First-principles data

PBEsol on rescaled r²SCAN geometries predicts that (100) cleavage of AlP (#216) (cleaved between atomic layers 1.37 Å apart, one surface Al-terminated and the other P-terminated) (remark: not checked against measurements; may be of another magnetic state) has an ideal cleavage strength (rigid separation, estimated at the opening where the r2SCAN stress peaks) of 31.8 GPa.

HSE06-D3(BJ)//r²SCAN+rVV10 gives the ligand transfer F* + BCl3 → Cl* + BFCl2, which hands Cl to a top Al atom (originally bonded to 2 O and 2 F; already with 2 Cl in place of as many F) on fluorinated α-Al2O3(0001), with 10.2 F per nm² (1.37 nm² cell) (remark: not checked against measurements; the starting surface has a lower form) a ΔE_ads before reaction (negative if bound) of -0.53 eV.